Computed values

MoN [Pm-3m] by r²SCAN => density 7.98 g/cm³, cohesive energy 5.65 eV/atom, states at Fermi level 0.384 per eV per atom [observed: MoN (hexagonal): density = 9.2 g/cm³ (298 K)]
CsMg2RhTa3O11(OH) [P-1, No. 2] by r²SCAN => density 6.63 g/cm³, energy above competing phases 48 meV/atom, cohesive energy 6.09 eV/atom